Calculated properties

HSE06 run on ordered Hf0.5Zr0.5O2 (Pc, monoclinic), Ti_Hf-Mg_Hf, polar orthorhombic phase, Hf and Zr in alternate (001) planes, charge -1, spin 1/2, about C1 symmetry, nucleus: Hf with 7 O at 2.02 to 2.28 Å, 2.28 Å from the atom with the most spin (remark: this charge is never the stable one; the isotropic part lacks core polarization) finished: principal component of A(¹⁷⁷Hf) with the smallest absolute value = -13.6 MHz, hafnium-177 hyperfine interaction tensor eigenvalue with the middle absolute value = -14.4 MHz, largest-magnitude principal value of the ¹⁷⁷Hf hyperfine tensor = -16.3 MHz
r2SCAN ΔSCF on HSE06 geometries run on Si(001)–Al2O3 interface, O atom (bonded to 1 Si at 1.61 Å and 1 Al at 1.76 Å with an angle of 131°; 3.0 Å from the defect's centre; 0.2 Å into the amorphous Al2O3 from the interface) at a Si dangling bond (backed by two Si and one O) with P in place of the Si (charge -1; spin moment 1 μB; 0.8 Å into the Si from the interface) in a stack (remark: atoms' shifts narrowly missed their lab check; one small model of the interface; the mean of any spin-split line; includes a wider rearrangement of the stack) finished: O 1s core-level shift with respect to the mean binding energy in the interior of a-Al2O3 without the defect = -1.64 eV
RPBE//rev-vdW-DF2 run on the reaction WOCl4* → WOCl3* + Cl* on Si-terminated tetragonal WSi2(112) precovered with 7.2 H per nm², 1.24 nm² cell (remark: the layer rearranges into a higher form than its reference, and a lower one may exist; DFT didn't follow the whole path; the reactant is unbound in this method, so this means little) finished: intrinsic activation energy of the surface step, from the adsorbed reactant = 0.47 eV
G0W0@ωB97X-D3(BJ)//ωB97X-D3(BJ) run on gaseous Sb(OEt), name: ethoxoantimony (remark: not checked against measurements) finished: binding energy of occupied level 7, counted from the highest, with levels of like energy grouped = 13.4 eV, binding energy of occupied level 8, counted from the highest, with levels of like energy grouped = 13.9 eV, binding energy of occupied level 9, counted from the highest, with levels of like energy grouped = 14.2 eV, binding energy of occupied level 10, counted from the highest, with levels of like energy grouped = 14.9 eV, binding energy of occupied level 11, counted from the highest, with levels of like energy grouped = 15.4 eV, binding energy of occupied level 12, counted from the highest, with levels of like energy grouped = 16.0 eV
HSE06 run on m-HfO2, Ti_Hf-Si_Hf, q = -1, S = 1/2, approximately C1 symmetry finished: total spin-up minus spin-down population of the Hf atoms = 0.01 electrons, total spin-up minus spin-down population of the O atoms = 0.08 electrons, total spin-up minus spin-down population of the Si atoms = 0.00 electrons, total spin-up minus spin-down population of the Ti atoms = 0.91 electrons
LC-ωPBE-D3(BJ)/SMD//B3LYP-D4 run on reaction H2O + HfF3(NH2) → NH3 + HfF3(OH) in aqueous solution, 1 molar in pure water, molecules treated as undissociated, explicit solvent omitted (remark: checked against only a few measurements) finished: Gibbs free energy of reaction at 25 °C = -72.7 kJ mol⁻¹
LC-ωPBE-D3(BJ)/SMD//B3LYP-D4 run on HBr-induced splitting of In(OH)2(H2O)-PH2 (InP model cluster) at its In–P bond under aqueous conditions, extra explicit H2O: 3, etchant: 1 mol/L, preassociated, pathway: metal binds incoming ligand first (remark: this method missed its lab check; the change with temperature is unreliable; the metal has fewer neighbors than in many solids, so may react far more easily than its film; the metal may hold too few waters; ωB97M-V's barriers on metals are below measured ones) finished: common logarithm of the transition-state theory (TST) rate per bond per second with 1 molar pre-associated etchant at 80 °C = 1.0
RPBE on r2SCAN geometries run on Ta-site Sb in amorphous Ta4N, averaged over sites (remark: not checked against measurements; a learned potential made the glass; some hops differ from the host atom's; only 2 sites gave a value; sites were chosen for an easy hop of the host's atom) finished: vacancy binding energy, Eb, with a neighbouring Ta vacancy (positive if attractive) = 0.29 eV
r2SCAN ΔSCF run on beta-Ga2O3 (C2/m, monoclinic), Ge_Ga-Be_Ga, charge 0, on the Ga site with 4 O at 1.84 to 1.87 Å, atom: Ge with 4 O at 1.76 to 1.79 Å, part of the defect (remark: such values missed their lab check) finished: Ge 2p core-level shift with respect to Ge_Ga in the +1 charge state = -0.43 eV, initial-state term of ΔEB(Ge 2p) (reference: Ge on the Ga site, defect charge +1) = -0.45 eV, final-state contribution to the Ge 2p core-level shift relative to Ge on the Ga site in charge state +1 = 0.02 eV
PBE0-D3(BJ)//ωB97X-D3(BJ) run on the gas-phase dissociative electron attachment e⁻ + MnCp(CO)(N2) → MnCp(CO)⁻ + N2 (remark: not checked against measurements; a ground state's spin is unsure) finished: thermochemical threshold at 0 K = -0.37 eV
r2SCAN+rVV10 run on Ge(111) whose top-layer Ge atoms each carry one H, etch step (*Ge)SiH2Cl + H(g) → *Ge• + SiH3Cl(g) (H• breaking the last Si-Ge back bond, from the Si side), simulation cell with a 1.25 nm² cross-section parallel to the surface (remark: this method missed its lab check on barriers; no saddle was found; semilocal DFT tends to lower or remove radicals' barriers) finished: ΔE‡ relative to the initial state = 0.00 eV, overall activation energy with desorption included, taken as the largest climb from any state to a later one = 0.25 eV
HSE06 run on zircon-type HfSiO4, Si_Hf-N_O, global-minimum configuration found for each charge state (remark: the supercell may bias an open shell's anisotropy; a charge isn't stable at this strain; not checked against measurements) finished: (0/-1) charge transition level above the VBM at +1% strain under uniaxial stress along [100], most favorable defect orientation = 2.355 eV
rev-vdW-DF2 run on elementary step Si2H6* → SiH3SiH2* + H* on NbSi2(10-12) (Si termination) with CH3 pre-adsorbed at 7.8 per nm², 1.53 nm² of surface per periodic cell (remark: this method missed its lab check on clean surfaces' barriers; the surface itself rearranges; an adsorbed state may be short-lived; it may split as it lands; the layer rearranges into a higher form than its reference, and a lower one may exist; may include a further rebuilding of the surface; only an estimate, as no saddle converged) finished: intrinsic activation energy of the surface step, from the adsorbed reactant = 0.18 eV
B3LYP-D4/C-PCM run on the first transition state in the aqueous oxidation of the Si-Si bond of SiH2F-SiH3 (a cluster model of silicon) by H2SO5, 3 further explicit waters, etchant at 1 mol/L, its parts already together, multistep oxidation; at this point: Si-O forms and H transfer finished: d(Si–Si) for the bond to the leaving group = 2.359 Å, absolute value of the imaginary frequency = 111 cm⁻¹, bond-forming Si–O distance = 1.881 Å, angle between the forming bond and the leaving-group bond = 95 deg
RPBE run on interfacial Mn in the Rh(111)/N-TaN(0001) coincidence interface (N-terminated TaN, WC structure type), one impurity atom per 1.00 nm², near-coincidence match of 16:13 surface cells, in-plane rotation 13.9°, misfit accommodated by straining TaN 1.5% and 1.5% (remark: the same calculation in r2SCAN missed its lab check; an idealized interface, with no sites tried inside the TaN; the fracture surfaces are metastable) finished: change in Griffith work of interfacial separation per solute atom (Rice-Wang, negative if embrittling), solute on the TaN fracture surface = 0.26 eV
HSE06 ΔSCF on r2SCAN geometries run on amorphous Ga-Zn oxide (Ga:Zn = 5:1), Ga atom (with a share of the trapped electrons; neighbours O at 1.86, 1.86 and 1.91 Å; nearest metal Ga at 2.40 Å; 1.43 Å from the defect) at an O vacancy (charge 0; the missing O was bonded to 3 Ga; nearest metals Ga at 1.4 Å, Ga at 1.6 Å, Ga at 2.6 Å, Ga at 3.3 Å and Ga at 3.3 Å) (remark: not checked against measurements; a learned potential made the glass; includes a lasting rearrangement of the glass) finished: Ga 2p XPS binding energy shift vs. the mean over Ga atoms in the defect-free film = -0.23 eV